Simulation summary

PdMgTe (space group F4̄3m) / r2SCAN+rVV10 / V/N 21 Å3/atom
SbAsTe2Se (space group C2/m) / r2SCAN+rVV10 / V/N 29 Å3/atom